DFT results

- trigonal Bi2Sn2KRb (P3m1, trigonal), substitutional Sb impurity at the Bi site (Sb_Bi) (site 2 of 2), sublattice concentration 1/8: r²SCAN substitution energy -0.23 eV
- CaTl2O4 (Cmcm), In substituting for Tl, 1 in 12: HSE substitution energy -2.56 eV